Q: What does HSE06 give for a (100) film of K2CaBr4 (about 12 Å thick (on the ordered crystal's own axes), with Cl for the outermost Br)?
A: The ionization energy is 6.68 eV.

Q: What does HSE06 give for the (11-20) surface of RbBiF6 (space group R-3) (15.7 Å film)?
A: The ionization energy is 11.41 eV.